* Ba3FeTa2O9 in P-3m1, -1.5% isotropic strain within the (0001) plane: r²SCAN+rVV10 largest local magnetic moment (spin contribution) 3.678 μ_B, elastic strain energy 6.297 meV per atom, average in-plane stress (tensile positive) -5.124 GPa